Computed values

compound & symmetry & theory & DD-r2SCANH minimum direct gap minus fundamental gap [eV] \\
\hline
RbSi$_{3}$As$_{3}$ & Pmn2$_{1}$, no. 31 & DD-r²SCANH with spin-orbit coupling & 0.01 \\
As$_{2}$S$_{3}$ & C2, no. 5 & DD-r²SCANH with spin-orbit coupling & 0.25 \\
In$_{5}$S$_{5}$Br & Pmn2$_{1}$, no. 31 & DD-r²SCANH with spin-orbit coupling & 0.13 \\
SnRhSbO$_{6}$ & Pc, no. 7 & DD-r²SCANH with spin-orbit coupling & 0.08 \\
Na$_{2}$S$_{3}$ & C2/c, no. 15 & DD-r²SCANH & 0.00 \\